Ag2InSn [P4/mmm], +3% biaxial strain in the (001) plane by PBE+SOC (remark: doubtful) → Fermi velocity averaged over the Fermi surface 10.35 10⁵ m/s
CuCaOS [Pmmm, orthorhombic] by DFT-PBEsol → Fermi velocity averaged over the Fermi surface 5.678 10⁵ m/s
aluminium [Im$\bar{3}$m, cubic] by WC (remark: doubtful) → Fermi velocity averaged over the Fermi surface 16.12 10⁵ m/s
BiAg$_2$ [P6/mmm, hexagonal] by DFT (LDA) → Fermi velocity averaged over the Fermi surface 8.415 10⁵ m/s
Bi$_2$GaTl [P4/mmm, tetragonal], +0.8% uniaxial strain parallel to [100] by DFT-PBEsol (remark: doubtful) → Fermi velocity averaged over the Fermi surface 6.328 10⁵ m/s
simple cubic arsenic by WC → Fermi velocity averaged over the Fermi surface 16.39 10⁵ m/s
CrZrN$_2$ [P$\bar{6}$m2, hexagonal] by WC → Fermi velocity averaged over the Fermi surface 1.647 10⁵ m/s
AgTi$_2$ [I4/mmm, tetragonal], with the lattice vectors of Zr$_2$Ag by DFT-PBE → Fermi velocity averaged over the Fermi surface 2.923 10⁵ m/s
ZrN [P63/mmc] by DFT (r2SCAN) (remark: doubtful) → Fermi velocity averaged over the Fermi surface 4.682 10⁵ m/s
B1 niobium(IV) carbide by DFT (LDA) (remark: doubtful) → Fermi velocity averaged over the Fermi surface 8.156 10⁵ m/s
InCuPt$_2$ [P4/mmm, tetragonal], +2% uniaxial strain parallel to [100] by PW91 (remark: doubtful) → Fermi velocity averaged over the Fermi surface 5.646 10⁵ m/s
B2 ZnAu by DFT-PBE (remark: doubtful) → Fermi velocity averaged over the Fermi surface 16.09 10⁵ m/s
L12 FeNi3 [Pm-3m], +1.5% uniaxial strain along [001], other dimensions held by DFT (r2SCAN) (remark: doubtful) → Fermi velocity averaged over the Fermi surface 3.842 10⁵ m/s
Co$_2$AgNi [P4/mmm, tetragonal] by rSCAN (remark: doubtful) → Fermi velocity averaged over the Fermi surface 2.729 10⁵ m/s
NiCoFe$_2$ [P4/mmm, tetragonal] by DFT-PBE (remark: doubtful) → Fermi velocity averaged over the Fermi surface 2.321 10⁵ m/s
SnGaCo$_2$ [P4/mmm, tetragonal], 3 GPa by DFT-PBEsol → Fermi velocity averaged over the Fermi surface 4.390 10⁵ m/s, maximum site-projected spin moment 0.709 μB
L12 AlZr$_3$ by AM05 (remark: doubtful) → Fermi velocity averaged over the Fermi surface 3.409 10⁵ m/s
tricopper germanide [P$\bar{6}$m2, hexagonal] by PBEsol+D3 (remark: doubtful) → Fermi velocity averaged over the Fermi surface 8.497 10⁵ m/s
ZnCoO$_2$ [P3m1, trigonal], (0001) plane strained biaxially by +1.5% by DFT-PBEsol (remark: not the ground state) → Fermi velocity averaged over the Fermi surface 1.100 10⁵ m/s, maximum site-projected spin moment 2.469 μB
InWO2 [R-3m] by DFT (LDA) (remark: doubtful) → Fermi velocity averaged over the Fermi surface 6.548 10⁵ m/s
NbVP$_2$ [P3m1, trigonal], 6 GPa by DFT-PBE (remark: doubtful) → Fermi velocity averaged over the Fermi surface 2.583 10⁵ m/s
AuCu3-type YTl3 [Pm-3m] by DFT-PBE (remark: doubtful) → Fermi velocity averaged over the Fermi surface 7.334 10⁵ m/s
Heusler FeCo2In [Fm-3m] by DFT-PBE → Fermi velocity averaged over the Fermi surface 5.567 10⁵ m/s, maximum site-projected spin moment 2.862 μB
TaN [P63/mmc], on the lattice of ZrN by LDA+SOC (remark: doubtful) → Fermi velocity averaged over the Fermi surface 5.048 10⁵ m/s
YLa [P3m1, trigonal], sheared by +0.75% between the [1$\bar{1}$00] and [11$\bar{2}$0] axes by DFT (r2SCAN) (remark: doubtful) → Fermi velocity averaged over the Fermi surface 2.296 10⁵ m/s
elemental selenium [C2/m, monoclinic], 2 GPa by DFT (r2SCAN) → Fermi velocity averaged over the Fermi surface 6.135 10⁵ m/s
AlInNSb [R3m, rhombohedral] by DFT (r2SCAN) (remark: doubtful) → Fermi velocity averaged over the Fermi surface 4.419 10⁵ m/s
zirconium monotelluride [Fm$\bar{3}$m, cubic] by DFT-PBEsol (remark: doubtful) → Fermi velocity averaged over the Fermi surface 5.559 10⁵ m/s
half-Heusler NiErSb, (001) plane strained biaxially by -0.75% by DFT (r2SCAN) → Fermi velocity averaged over the Fermi surface 0.198 10⁵ m/s, degree of spin polarisation around E$_F$ -98.75 %, maximum site-projected spin moment 2.887 μB
Al$_2$Fe [I4/mmm, tetragonal], with the lattice vectors of RuAl$_2$ by DFT (LDA) → Fermi velocity averaged over the Fermi surface 1.867 10⁵ m/s
TlErSe$_2$ [R$\bar{3}$m, rhombohedral] by DFT-PBEsol → Fermi velocity averaged over the Fermi surface 0.911 10⁵ m/s, maximum site-projected spin moment 2.688 μB
PbNbCSn [P3m1, trigonal], with the lattice vectors of PbTiCSn by DFT-PBEsol (remark: doubtful) → Fermi velocity averaged over the Fermi surface 3.546 10⁵ m/s